DFT results

CeBiOS2 [R-3m]
functional: r2SCAN+rVV10
calculated least direct gap: 0.42 eV

rhombohedral CaRb2SbO3F3 [R3m, #160]
functional: HSE06
calculated least direct gap: 4.58 eV
calculated band gap with spin-orbit coupling: 4.58 eV

pyrite-type GeN2
functional: HSE06
calculated least direct gap: 4.38 eV

monoclinic SnTiCu2Cs2O6 [P2/c, #13]
functional: HSE06
calculated least direct gap: 2.80 eV
calculated band gap with spin-orbit coupling: 2.54 eV